First-principles data

Calculations on beta-SbO2 (C2/c) with SCAN (remark: doubtful: it includes the strain energy of another functional's geometry) yield a formation energy from the elements of -1.55 eV/atom. Measurements on Sb2O4 (phase not stated) find a formation enthalpy of -895 kJ/mol (298 K).

With PBEsol, we obtain for ordered Hf0.5Zr0.25Ti0.25O2 (C222, no. 21) (biaxial ε∥ = +2.4%, (001) plane) a maximum first-shell bond length around zirconium of 2.114 Å and a strain perpendicular to the (001) plane of -2.933 %.

Calculations on Mn2SiO4 (Fd-3m, no. 227) with PET-OMat-S (machine-learned potential) (remark: not the ground state) yield a Hill-averaged shear modulus GH of 75.85 GPa, a VRH-averaged elastic modulus E of 196.7 GPa, an elastic stiffness constant C11 of 248.5 GPa, an elastic stiffness constant C12 of 117.1 GPa, an elastic stiffness constant C44 of 83.49 GPa and a ν (Hill average) of 0.296. Measurements on Mn2SiO4 (olivine, Pnma) find a shear modulus of 54 GPa (single crystal, 298 K, isotropic average) and a Poisson's ratio of 0.314 (single crystal, 298 K, Hill average of single-crystal constants, resonance).

With LDA, we obtain for KLaSn2O6 (P4/mmm) (remark: doubtful: it includes the strain energy of another functional's geometry) a formation energy from the elements of -2.48 eV/atom.

With PBE, we obtain for a sheet of NbS2 (fixed MoS2 cell) an average nearest-neighbor distance ⟨dNN⟩ of 2.459 Å, a thickness between the outermost atoms of 3.199 Å and an average of the 8 shortest interatomic distances from the Nb site of 2.643 Å.

Calculations on CuCd3 (Pm-3m) with PBEsol yield a bulk modulus K of 82 GPa.

Calculations on cubic PbVO3 (Pm-3m) (spins alternating (110) planes) with r²SCAN (remark: doubtful: it includes the strain energy of another functional's geometry) yield an energy relative to the ferromagnetically initialized configuration of 50.36 meV per V atom.

With PBE, we obtain for beta-Si3N4 (P63/m, no. 176) a cell parameter a of 7.661 Å, a lattice parameter c of 2.925 Å, a density ρ of 3.134 g/cm³, an average nearest-neighbor distance ⟨dNN⟩ of 1.744 Å and a minimum nearest-neighbour distance for Si of 1.742 Å. Measurements on Si3N4 (P63/m) find a = 7.606 Å (β) and a density of 3.1 g/cm³ (β, ceramic, hot-pressed).

With MACE-MPA-0 (machine-learned potential), we obtain for ordered In0.2Ga0.6Al0.2As (C2, no. 5) (50% unlike-species pairs, C2 ordering) a Hill-averaged shear modulus GH of 27.56 GPa, a VRH-averaged elastic modulus E of 71.91 GPa, a maximum zone-centre phonon frequency ω_max of the modelled cell of 331.1 cm-1, an energy relative to the Imm2 ordering with 40% unlike pairs of 3.368 meV per atom, a ν (Hill average) of 0.304 and an empirical-model Hv of 4.162 GPa.

Calculations on ordered Sn0.5Ge0.5O2 (Cmmm, no. 65) with rigid-ion Morse (force field) yield a bulk modulus K of 247 GPa.

With PBE+D3(BJ), we obtain for Cd2Zr2P3Cl3 (C2/m, no. 12) a calculated lowest direct bandgap of 0.801 eV.

Calculations on LiMgAuSn (F-43m, no. 216) with PBEsol (remark: without LO-TO splitting) yield an ω_max(Γ) of 303 cm-1.